Relaxed structures from a DFT study of an N vacancy near the interface of HfO2 on GaN(0001)

They can include metastable forms and reference structures, such as a clean host or a free molecule. Learned potentials proposed many of the starting structures, and made any amorphous part.

A reaction's end (Ga75H5Hf36N74O73, charge +2), relaxed in r2SCAN:
263
Lattice="11.4785 0 0 -0.4415 11.47 0 0.3635 -0.1144 23.3649" pbc="T T T"
N 6.694 0.423 0.085
N 0.554 1.601 0.147
N 8.875 2.565 0.06
N 5.749 3.413 0.077
N 4.784 6.436 0.104
N 10.29 7.878 0.089
N 0.978 10.309 0.111
N 2.61 3.884 0.249
N 7.964 5.655 0.245
N 6.99 8.643 0.184
N 4.176 9.398 0.196
N 3.645 0.978 0.289
N 10.8 4.659 0.256
N 9.309 10.932 0.312
H 1.954 7.611 0.456
Ga 1.141 5.061 0.718
Ga 8.807 9.085 0.715
Ga 8.442 0.831 0.807
Ga 5.365 1.652 0.848
Ga 10.638 2.854 0.845
Ga 7.51 3.794 0.787
Ga 4.356 4.59 0.754
Ga 0.465 8.594 0.799
Ga 5.837 10.106 0.849
Ga 2.791 10.617 0.753
Ga 2.24 2.147 0.944
Ga 9.783 6.133 0.855
Ga 6.589 6.87 0.941
Ga 3.626 7.733 0.956
Ga -0.371 11.416 0.989
N 7.56 3.824 2.75
N 4.436 4.598 2.735
N 1.331 5.361 2.659
N 0.484 8.425 2.735
N 8.864 9.144 2.708
N 2.718 10.685 2.744
N 8.449 0.767 2.758
N 5.355 1.551 2.78
N 10.657 2.991 2.8
N 9.743 6.129 2.792
N 6.638 6.868 2.836
N 3.562 7.647 2.845
N 5.812 9.983 2.793
N 2.244 2.246 2.855
N -0.396 11.427 2.878
Ga 6.69 0.284 3.43
Ga 3.602 0.987 3.428
Ga 8.878 2.54 3.426
Ga 5.779 3.342 3.397
Ga 2.674 4.076 3.369
Ga 11.058 4.815 3.383
Ga 7.991 5.597 3.437
Ga 1.774 7.12 3.393
Ga 10.19 7.909 3.41
Ga 7.115 8.675 3.415
Ga 4.045 9.451 3.431
Ga 0.974 10.175 3.448
Ga 9.289 10.918 3.42
Ga 0.48 1.75 3.492
Ga 4.873 6.346 3.452
N 5.792 3.312 5.345
N 2.685 4.073 5.332
N 11.083 4.822 5.348
N 1.798 7.112 5.347
N 6.692 0.242 5.366
N 3.595 0.992 5.366
N 0.484 1.76 5.417
N 8.886 2.531 5.378
N 7.997 5.597 5.38
N 4.899 6.361 5.382
N 10.203 7.892 5.362
N 7.122 8.649 5.363
N 4.036 9.412 5.371
N 0.946 10.166 5.386
N 9.315 10.925 5.366
Ga 8.454 0.739 6.014
Ga 5.366 1.515 5.974
Ga 2.266 2.277 5.978
Ga 10.648 3.049 6.032
Ga 7.56 3.808 5.998
Ga 4.457 4.574 5.982
Ga 1.363 5.333 6.003
Ga 9.77 6.105 6.006
Ga 6.668 6.875 6.017
Ga 3.566 7.631 6.002
Ga 0.484 8.382 6.019
Ga 8.878 9.152 6.031
Ga 5.803 9.922 6.004
Ga 2.713 10.68 6.012
Ga 11.081 11.437 6.01
N 5.383 1.49 7.907
N 2.277 2.266 7.923
N 7.579 3.795 7.945
N 4.479 4.567 7.924
N 5.801 9.903 7.947
N 2.712 10.669 7.95
N 11.531 -0.025 7.955
N 8.467 0.718 7.963
N 10.667 3.045 8.004
N 1.375 5.329 7.968
N 9.772 6.097 7.968
N 6.668 6.87 7.971
N 3.57 7.619 7.96
N 0.481 8.373 7.973
N 8.886 9.149 7.982
Ga 3.618 0.995 8.527
Ga 5.799 3.273 8.524
Ga 2.723 4.044 8.543
Ga 6.692 0.208 8.572
Ga 0.53 1.744 8.589
Ga 8.887 2.5 8.575
Ga 11.091 4.845 8.633
Ga 7.997 5.59 8.577
Ga 4.898 6.347 8.593
Ga 1.813 7.114 8.61
Ga 10.19 7.876 8.645
Ga 7.122 8.654 8.638
Ga 4.043 9.399 8.59
Ga 0.934 10.171 8.562
Ga 9.349 10.919 8.638
N 3.653 0.989 10.45
N 5.811 3.247 10.45
N 6.71 0.184 10.514
N 2.764 4.022 10.482
N 7.978 5.575 10.525
N 4.035 9.399 10.546
N 0.933 10.174 10.495
N 0.568 1.745 10.571
N 8.893 2.474 10.55
N 11.107 4.848 10.646
N 4.877 6.341 10.564
N 1.798 7.103 10.598
N 10.183 7.87 10.607
N 7.117 8.662 10.591
N 9.38 10.916 10.601
Ga 10.678 3.019 11.046
Ga 7.545 3.775 11.034
Ga 8.449 0.656 11.146
Ga 5.411 1.478 11.122
Ga 2.38 2.247 11.106
Ga 4.524 4.514 11.122
Ga 1.471 5.264 11.134
Ga 6.669 6.877 11.136
Ga 0.464 8.43 11.123
Ga 2.706 10.697 11.052
Ga 11.579 -0.047 11.243
Ga 3.567 7.643 11.189
Ga 9.7 6.107 11.284
Ga 8.876 9.146 11.349
Ga 5.776 9.927 11.252
O 2.503 10.987 12.841
O 5.451 1.233 12.928
O 10.609 2.79 12.906
O 7.504 3.656 12.907
O 2.097 5.251 12.945
H 8.842 9.25 12.903
O 2.547 2.31 13.001
O 4.811 4.196 12.95
O 6.414 6.864 12.987
O 0.63 8.601 13.006
O 0.343 0.029 13.124
O 8.345 0.593 13.077
O 9.239 6.223 13.054
O 3.401 7.858 13.084
O 5.667 9.907 13.122
Hf 0.702 1.896 13.916
Hf 8.831 2.472 13.852
Hf 1.546 7.017 13.881
Hf 3.982 0.77 14.073
Hf 6.445 5.075 14.086
Hf 5.154 8.006 14.167
Hf 3.36 4.317 14.346
Hf 1.245 10.161 14.327
O 4.706 6.015 14.618
Hf 6.926 11.038 14.563
O 11.437 5.968 14.669
O 8.963 4.088 15.017
Hf 9.418 6.188 14.984
O 6.843 8.988 14.974
O 1.449 3.41 15.069
O 3.118 10.426 15.129
O 1.877 0.796 15.176
O 10.498 1.818 15.356
O 4.064 2.45 15.372
O 2.415 5.892 15.438
O 5.637 0.322 15.502
O 7.775 1.71 15.505
O 1.476 8.258 15.487
O 7.42 6.287 15.572
O 5.99 4.074 15.8
O -0.105 10.169 15.825
O 8.594 10.731 15.893
O 4.313 8.344 16.12
O 9.715 7.946 16.206
Hf 0.691 4.901 16.282
Hf 6.093 2.173 16.632
Hf 10.735 0.2 16.686
Hf 7.863 8.839 16.654
Hf 2.573 2.023 16.832
O 9.915 5.28 16.824
Hf 4.256 10.347 16.8
Hf 9.359 3.115 16.867
Hf 2.978 7.113 16.981
O 2.462 4.099 17.171
Hf 0.003 8.569 17.163
O 6.279 10.127 17.164
O 4.583 5.825 17.323
Hf 6.636 5.447 17.422
O 0.74 6.545 17.482
O 3.549 0.364 17.644
O 7.539 3.432 17.562
O 11.296 3.662 17.625
O 0.938 1.329 17.729
O 6.924 7.489 17.906
O 2.07 8.869 17.891
O 9.831 1.446 18.024
O 4.212 2.618 18.219
O 10.723 10.227 18.212
O 6.147 0.921 18.317
Hf 3.723 4.532 18.723
O 8.273 9.567 18.664
Hf 10.325 5.59 18.8
O 8.364 5.758 18.865
O 4.435 9.935 18.873
O 2.965 6.538 19.066
O 10.403 7.623 19.082
O 5.797 4.701 19.183
Hf 6.464 10.574 19.157
Hf 11.583 2.457 19.275
Hf 4.391 0.974 19.591
O 1.798 3.817 19.606
O 10.024 3.73 19.68
Hf 7.962 7.6 19.703
Hf 2.807 9.132 19.718
Hf 9.712 10.522 19.936
O 8.407 0.174 20.41
O 11.369 0.71 20.376
O 6.492 8.918 20.413
O 2.424 10.878 20.422
O 5.533 2.414 20.735
O 1.397 7.893 20.734
O 5.802 -0.003 20.755
O 3.89 4.675 20.927
O 2.779 1.684 21.039
O 9.118 8.767 21
Hf 6.128 4.334 21.094
O 10.193 5.906 21.063
Hf 2.867 6.498 21.058
O 4.003 8.106 21.103
O 6.84 6.452 21.152
O 11.275 9.917 21.168
O 7.906 3.401 21.251
Hf 10.911 7.839 21.275
O 11.659 3.036 21.388
Hf 7.143 1.322 21.509
Hf 1.39 0.089 21.629
Hf 2.134 3.491 21.6
Hf 9.924 3.962 21.731
Hf 5.823 8.058 22.044
O 1.651 5.581 22.248
H 4.002 0.983 22.64
H 8.197 5.785 22.622
H 9.749 10.842 22.663

A reaction's end (Ga75H5Hf36N74O73, charge +2), relaxed in r2SCAN:
263
Lattice="11.4785 0 0 -0.4415 11.47 0 0.3635 -0.1144 23.3649" pbc="T T T"
N 6.692 0.464 0.078
N 8.913 2.647 0.083
N 5.719 3.475 0.067
Ga 1.096 5.523 0.08
N 4.765 6.475 0.103
N 10.257 7.901 0.079
N 0.972 10.29 0.116
N 0.562 1.647 0.154
N 2.501 4.09 0.173
N 10.826 4.774 0.184
N 6.972 8.683 0.179
N 4.118 9.406 0.197
N 3.616 1.068 0.336
N 7.934 5.701 0.27
N 9.309 10.976 0.299
Ga 4.307 4.651 0.739
Ga 8.804 9.123 0.697
Ga 8.458 0.893 0.794
Ga 5.358 1.702 0.838
Ga 10.698 2.962 0.833
Ga 7.501 3.841 0.782
Ga 0.508 8.495 0.769
Ga 5.809 10.129 0.841
Ga 2.769 10.675 0.766
Ga 2.207 2.3 0.937
Ga 9.748 6.174 0.863
Ga 6.566 6.915 0.946
Ga 3.498 7.705 0.912
Ga -0.364 11.443 0.982
H 1.506 5.289 2.013
N 8.451 0.798 2.746
N 7.556 3.854 2.748
N 4.421 4.619 2.735
N 0.49 8.432 2.738
N 8.863 9.17 2.699
N 5.358 1.584 2.775
N 10.664 3.039 2.792
N 9.745 6.145 2.802
N 6.626 6.898 2.84
N 3.538 7.668 2.826
N 5.803 10.013 2.784
N 2.709 10.713 2.75
N 0.046 -0.01 2.872
N 2.249 2.298 2.856
N 1.37 5.357 3.016
Ga 6.69 0.315 3.419
Ga 3.6 1.014 3.413
Ga 8.88 2.569 3.413
Ga 5.784 3.37 3.396
Ga 11.026 4.828 3.447
Ga 7.981 5.626 3.441
Ga 4.859 6.373 3.448
Ga 10.189 7.934 3.409
Ga 7.112 8.706 3.409
Ga 4.039 9.471 3.414
Ga 0.963 10.197 3.438
Ga 9.288 10.945 3.41
Ga 0.483 1.785 3.487
Ga 2.736 4.05 3.506
Ga 1.786 7.196 3.49
N 5.795 3.333 5.346
N 6.691 0.263 5.357
N 3.593 1.01 5.358
N 0.486 1.784 5.415
N 8.89 2.551 5.37
N 2.706 4.075 5.429
N 11.073 4.841 5.397
N 7.994 5.619 5.383
N 4.893 6.381 5.383
N 1.801 7.147 5.418
N 10.202 7.911 5.365
N 7.12 8.672 5.358
N 4.035 9.427 5.361
N 0.94 10.184 5.383
N 9.313 10.946 5.358
Ga 11.519 -0.012 6.006
Ga 8.451 0.76 6.008
Ga 5.365 1.534 5.97
Ga 2.266 2.274 6.013
Ga 7.564 3.825 5.998
Ga 4.48 4.596 6.02
Ga 1.363 5.351 6.038
Ga 9.761 6.13 6.027
Ga 6.665 6.898 6.016
Ga 3.577 7.656 6.03
Ga 0.473 8.413 6.045
Ga 8.875 9.174 6.029
Ga 5.8 9.944 5.998
Ga 2.713 10.695 6.003
Ga 10.645 3.061 6.051
N 5.382 1.502 7.904
N 2.274 2.269 7.947
N 7.581 3.806 7.945
N 5.798 9.917 7.942
N 2.711 10.679 7.944
N 11.528 -0.011 7.953
N 8.465 0.732 7.958
N 10.666 3.054 8.018
N 4.489 4.582 7.95
N 1.374 5.34 7.994
N 9.767 6.113 7.983
N 6.667 6.885 7.971
N 3.574 7.633 7.98
N 0.474 8.39 7.992
N 8.882 9.164 7.98
Ga 3.621 1.001 8.533
Ga 5.804 3.28 8.533
Ga 6.69 0.22 8.571
Ga 0.526 1.752 8.604
Ga 8.885 2.51 8.581
Ga 2.727 4.052 8.551
Ga 11.086 4.856 8.645
Ga 7.992 5.602 8.583
Ga 4.903 6.363 8.611
Ga 1.811 7.128 8.62
Ga 7.119 8.669 8.639
Ga 4.044 9.416 8.596
Ga 0.933 10.188 8.565
Ga 9.346 10.932 8.637
Ga 10.182 7.892 8.656
N 6.708 0.19 10.513
N 3.655 0.993 10.453
N 5.812 3.251 10.455
N 2.767 4.026 10.485
N 7.974 5.58 10.529
N 4.034 9.407 10.548
N 0.933 10.183 10.495
N 0.565 1.751 10.582
N 8.892 2.477 10.554
N 4.878 6.349 10.575
N 1.795 7.109 10.604
N 10.177 7.878 10.614
N 7.114 8.669 10.592
N 9.377 10.922 10.599
N 11.102 4.854 10.655
Ga 7.545 3.779 11.039
Ga 8.445 0.659 11.149
Ga 5.411 1.483 11.13
Ga 2.381 2.251 11.107
Ga 10.673 3.025 11.057
Ga 4.526 4.52 11.126
Ga 1.47 5.265 11.132
Ga 6.67 6.884 11.144
Ga 0.461 8.438 11.12
Ga 2.705 10.703 11.054
Ga 11.576 -0.044 11.243
Ga 3.565 7.65 11.188
Ga 9.696 6.113 11.287
Ga 5.773 9.935 11.258
Ga 8.871 9.155 11.354
O 2.504 10.984 12.841
O 5.445 1.237 12.932
O 10.604 2.786 12.914
O 7.502 3.647 12.907
O 2.097 5.238 12.937
H 8.834 9.258 12.907
O 2.545 2.313 12.996
O 4.821 4.197 12.951
O 6.417 6.86 12.992
O 0.624 8.599 12.999
O 0.339 0.015 13.122
O 8.337 0.581 13.077
O 9.226 6.223 13.056
O 3.395 7.851 13.081
O 5.66 9.904 13.123
Hf 0.702 1.878 13.907
Hf 8.822 2.453 13.856
Hf 1.542 7.007 13.861
Hf 3.984 0.758 14.083
Hf 6.453 5.069 14.088
Hf 5.147 7.996 14.165
Hf 3.363 4.297 14.34
Hf 1.25 10.148 14.32
O 4.716 6.005 14.626
O 11.436 5.951 14.649
Hf 6.93 11.019 14.577
O 8.94 4.084 15.014
Hf 9.426 6.17 14.981
O 6.831 8.965 14.966
O 1.454 3.383 15.067
O 3.125 10.4 15.123
O 1.901 0.785 15.154
O 10.488 1.792 15.341
O 4.05 2.443 15.362
O 2.416 5.882 15.402
O 5.636 0.312 15.517
O 7.788 1.693 15.512
O 1.474 8.242 15.471
O 7.433 6.308 15.595
O 6.011 4.061 15.794
O -0.107 10.15 15.807
O 8.571 10.68 15.888
O 4.311 8.319 16.121
O 9.721 7.912 16.225
Hf 0.697 4.878 16.258
Hf 10.716 0.156 16.664
Hf 6.079 2.163 16.653
Hf 7.836 8.763 16.651
Hf 2.553 2.02 16.831
O 9.95 5.245 16.809
Hf 4.247 10.323 16.798
Hf 9.36 3.093 16.854
Hf 2.992 7.06 16.962
O 2.501 4.119 17.133
Hf 0.02 8.542 17.15
O 6.266 10.079 17.157
O 4.598 5.798 17.324
Hf 6.649 5.43 17.419
O 0.77 6.512 17.458
O 3.546 0.37 17.633
O 0.899 1.233 17.635
O 7.548 3.415 17.569
O 11.335 3.599 17.573
O 6.868 7.469 17.937
O 2.103 8.819 17.875
O 9.823 1.419 18.02
O 4.339 2.6 18.11
O 10.714 10.189 18.192
O 6.187 0.884 18.33
Hf 3.777 4.455 18.693
O 8.27 9.507 18.652
Hf 10.34 5.601 18.773
O 8.382 5.776 18.803
O 4.423 9.978 18.881
O 2.957 6.457 19.064
O 10.546 7.613 19.08
Hf 6.473 10.532 19.14
Hf 11.544 2.348 19.202
O 5.821 4.693 19.191
O 1.943 3.345 19.454
Hf 4.412 0.926 19.57
O 10.053 3.74 19.625
Hf 7.916 7.555 19.742
Hf 2.796 9.115 19.709
Hf 9.715 10.456 19.921
O 11.387 0.632 20.349
O 2.337 10.868 20.315
O 8.418 0.127 20.399
O 6.492 8.91 20.43
O 5.55 2.388 20.705
O 5.798 -0.041 20.759
O 1.455 7.918 20.799
O 3.878 4.605 20.889
O 10.044 5.92 21.031
Hf 2.914 6.447 21.005
O 4.03 8.103 21.037
O 9.122 8.71 20.97
Hf 6.141 4.297 21.107
O 2.901 1.554 21.183
O 7.922 3.37 21.236
O 6.797 6.433 21.162
O 11.255 9.864 21.183
O 11.641 2.955 21.321
Hf 10.932 7.799 21.251
Hf 7.143 1.275 21.474
Hf 2.131 3.358 21.491
O 1.358 5.377 21.544
Hf 1.394 0.026 21.63
Hf 9.933 3.956 21.67
Hf 5.782 8.073 22.061
H 8.209 5.814 22.639
H 9.746 10.89 22.649
H 3.944 1.058 22.683

A reaction's end (Ga75H5Hf36N74O73, charge +2), relaxed in HSE06:
263
Lattice="11.4785 0 0 -0.4415 11.47 0 0.3635 -0.1144 23.3649" pbc="T T T"
N 6.695 0.425 0.098
N 8.88 2.565 0.076
N 5.751 3.41 0.088
N 4.786 6.441 0.121
N 10.287 7.879 0.098
N 0.974 10.309 0.124
N 0.552 1.599 0.166
N 6.985 8.641 0.193
N 4.172 9.397 0.207
N 3.646 0.976 0.306
N 2.613 3.878 0.259
N 10.806 4.658 0.265
N 7.963 5.655 0.256
N 9.309 10.93 0.327
H 1.949 7.598 0.463
Ga 1.146 5.054 0.723
Ga 8.804 9.084 0.725
Ga 8.443 0.831 0.819
Ga 7.511 3.794 0.795
Ga 4.359 4.589 0.76
Ga 0.457 8.598 0.81
Ga 2.788 10.617 0.766
Ga 5.364 1.65 0.86
Ga 10.641 2.854 0.858
Ga 9.783 6.132 0.861
Ga 5.835 10.106 0.857
Ga 2.24 2.143 0.956
Ga 6.59 6.87 0.951
Ga 3.629 7.735 0.971
Ga -0.372 11.416 1.003
N 4.436 4.598 2.741
N 1.332 5.361 2.663
N 0.483 8.425 2.742
N 8.863 9.144 2.716
N 8.45 0.767 2.768
N 5.355 1.552 2.79
N 10.657 2.992 2.81
N 7.56 3.824 2.757
N 9.744 6.128 2.797
N 6.639 6.868 2.844
N 5.811 9.984 2.8
N 2.717 10.684 2.755
N 2.244 2.246 2.865
N 3.562 7.648 2.855
N -0.396 11.426 2.89
Ga 6.69 0.285 3.436
Ga 3.602 0.988 3.434
Ga 8.877 2.541 3.431
Ga 5.78 3.343 3.403
Ga 2.675 4.076 3.373
Ga 11.059 4.815 3.387
Ga 7.992 5.597 3.441
Ga 1.774 7.12 3.396
Ga 10.189 7.908 3.414
Ga 7.114 8.675 3.42
Ga 4.045 9.451 3.438
Ga 9.289 10.917 3.426
Ga 0.481 1.75 3.499
Ga 4.874 6.345 3.457
Ga 0.974 10.174 3.454
N 5.792 3.313 5.35
N 2.686 4.075 5.335
N 1.799 7.113 5.349
N 6.692 0.243 5.37
N 3.596 0.993 5.371
N 0.485 1.762 5.422
N 8.886 2.533 5.382
N 11.084 4.823 5.351
N 7.998 5.597 5.383
N 4.899 6.361 5.386
N 10.204 7.892 5.364
N 7.122 8.65 5.367
N 4.036 9.413 5.376
N 0.947 10.166 5.391
N 9.315 10.926 5.37
Ga 8.454 0.741 6.015
Ga 5.367 1.516 5.976
Ga 2.267 2.279 5.979
Ga 10.648 3.051 6.032
Ga 7.56 3.809 6
Ga 4.458 4.574 5.984
Ga 1.364 5.335 6.003
Ga 9.77 6.106 6.006
Ga 6.669 6.875 6.017
Ga 3.567 7.631 6.002
Ga 0.485 8.383 6.019
Ga 8.878 9.153 6.031
Ga 5.803 9.923 6.005
Ga 2.715 10.682 6.013
Ga 11.081 11.437 6.01
N 5.384 1.492 7.909
N 2.278 2.269 7.922
N 7.579 3.798 7.946
N 4.48 4.568 7.925
N 5.801 9.905 7.947
N 11.533 -0.023 7.953
N 8.467 0.721 7.963
N 10.667 3.047 8.003
N 1.376 5.331 7.966
N 9.772 6.099 7.967
N 6.67 6.871 7.97
N 3.571 7.621 7.959
N 0.483 8.376 7.971
N 8.887 9.151 7.98
N 2.714 10.671 7.95
Ga 3.619 0.998 8.524
Ga 5.801 3.275 8.524
Ga 2.722 4.046 8.539
Ga 6.692 0.21 8.569
Ga 0.531 1.746 8.582
Ga 8.887 2.503 8.572
Ga 11.091 4.847 8.628
Ga 7.999 5.592 8.576
Ga 4.899 6.349 8.589
Ga 1.814 7.116 8.604
Ga 10.192 7.878 8.639
Ga 7.123 8.655 8.632
Ga 4.044 9.401 8.588
Ga 0.936 10.173 8.558
Ga 9.351 10.921 8.632
N 3.653 0.993 10.447
N 6.712 0.185 10.509
N 8.893 2.478 10.547
N 5.814 3.249 10.451
N 2.762 4.026 10.476
N 7.98 5.579 10.524
N 4.036 9.402 10.543
N 0.937 10.178 10.489
N 0.57 1.748 10.562
N 11.107 4.85 10.637
N 4.878 6.342 10.558
N 1.8 7.107 10.59
N 10.189 7.874 10.598
N 7.118 8.66 10.583
N 9.383 10.921 10.592
Ga 10.679 3.021 11.035
Ga 7.547 3.78 11.034
Ga 2.708 10.701 11.047
Ga 8.451 0.659 11.134
Ga 5.412 1.478 11.118
Ga 2.379 2.251 11.098
Ga 4.522 4.516 11.111
Ga 1.469 5.269 11.122
Ga 6.668 6.878 11.132
Ga 0.469 8.435 11.115
Ga 11.583 -0.042 11.232
Ga 3.568 7.644 11.182
Ga 5.779 9.927 11.242
Ga 9.705 6.113 11.276
Ga 8.878 9.149 11.331
O 2.504 10.993 12.837
O 5.449 1.224 12.922
O 10.612 2.774 12.891
O 7.509 3.67 12.911
O 4.79 4.198 12.942
O 2.076 5.26 12.938
H 8.84 9.258 12.89
O 2.538 2.321 12.995
O 9.271 6.239 13.048
O 6.409 6.859 12.983
O 0.644 8.605 12.997
O 0.35 0.034 13.113
O 8.349 0.597 13.063
O 3.406 7.855 13.077
O 5.684 9.898 13.113
Hf 8.834 2.473 13.841
Hf 0.699 1.896 13.912
Hf 1.547 7.024 13.883
Hf 3.98 0.774 14.071
Hf 6.413 5.071 14.081
Hf 5.156 8.008 14.163
Hf 3.334 4.315 14.329
Hf 1.246 10.172 14.319
Hf 6.926 11.037 14.54
O 4.694 6.017 14.613
O 11.442 5.984 14.685
O 9.034 4.077 15.004
Hf 9.421 6.187 14.976
O 6.836 8.995 14.986
O 1.442 3.414 15.069
O 3.121 10.44 15.123
O 1.879 0.8 15.166
O 10.503 1.808 15.347
O 4.053 2.449 15.366
O 2.412 5.892 15.433
O 5.647 0.319 15.501
O 7.774 1.72 15.485
O 7.422 6.241 15.548
O 1.474 8.271 15.482
O 5.979 4.066 15.801
O -0.106 10.174 15.817
O 8.582 10.745 15.892
O 4.303 8.351 16.113
O 9.708 7.95 16.202
Hf 0.692 4.911 16.287
Hf 6.106 2.172 16.627
Hf 10.748 0.205 16.69
Hf 7.872 8.877 16.662
Hf 2.575 2.028 16.828
O 9.907 5.29 16.833
Hf 4.253 10.349 16.8
Hf 9.371 3.12 16.852
Hf 2.979 7.11 16.981
Hf 0.003 8.567 17.143
O 2.461 4.103 17.169
O 6.265 10.114 17.19
O 4.587 5.833 17.332
Hf 6.64 5.444 17.413
O 7.55 3.433 17.542
O 0.752 6.558 17.469
O 3.544 0.368 17.635
O 11.289 3.68 17.639
O 0.93 1.335 17.713
O 6.956 7.479 17.882
O 2.078 8.861 17.895
O 9.839 1.457 18.015
O 4.201 2.611 18.221
O 10.708 10.218 18.202
O 6.14 0.919 18.316
Hf 3.725 4.528 18.72
O 8.262 9.569 18.677
Hf 10.302 5.582 18.812
O 8.348 5.745 18.892
O 4.415 9.971 18.885
O 2.957 6.527 19.068
O 10.399 7.607 19.091
O 5.797 4.684 19.171
Hf 6.454 10.573 19.173
Hf 11.58 2.454 19.274
Hf 4.392 0.965 19.581
O 1.815 3.779 19.606
O 10.032 3.726 19.699
Hf 7.947 7.599 19.701
Hf 2.8 9.131 19.725
Hf 9.709 10.517 19.937
O 8.404 0.169 20.417
O 11.373 0.702 20.368
O 6.475 8.903 20.409
O 2.4 10.872 20.419
O 5.542 2.41 20.735
O 1.393 7.888 20.743
O 5.805 0.002 20.76
O 3.897 4.676 20.922
O 9.111 8.759 20.994
O 2.787 1.664 21.07
Hf 6.137 4.325 21.078
O 10.201 5.897 21.074
Hf 2.86 6.492 21.056
O 3.994 8.097 21.109
O 6.825 6.449 21.16
O 11.259 9.916 21.177
O 7.911 3.392 21.267
Hf 10.901 7.836 21.274
O 11.671 3.024 21.391
Hf 7.143 1.322 21.517
Hf 1.384 0.09 21.636
Hf 2.147 3.48 21.6
Hf 9.938 3.954 21.744
Hf 5.816 8.052 22.055
O 1.663 5.559 22.248
H 8.194 5.78 22.634
H 3.996 0.984 22.66
H 9.754 10.837 22.682
